## Mg$_2$SnO$_4$ (space group Imma)
r²SCAN+D3(BJ) results
energy of formation: -2.48 eV/atom

## MoNi (space group P4/mmm)
DFT-LDA results
energy of formation: -0.02 eV/atom